First-principles data

When Pt2Zn3 in P63/mmc (on the lattice of Pt2Sn3) is calculated with DFT (PBEsol) (remark: doubtful), the density of states within about 0.2 eV of the Fermi level is 0.415 states/eV per atom.